SiOCH, modeled as methylated amorphous SiO2 with 2.8 Si-CH3 and 1.4 OH per nm², tricarbonyl(1,3-cyclohexadiene)ruthenium adsorbed on a full inhibitor layer of butylphosphonic acid (bound by BuPO3H2 + OH* → PC4H10O3* + H2O; 0.7 per nm²), slab cell with a surface area of 1.45 nm² by optB88-vdW//r2SCAN+rVV10 (remark: not checked against measurements; one patch of a glass that a learned potential made; the slab may have a lower form) → adsorption energy for molecular (undissociated) adsorption, negative if favorable -0.89 eV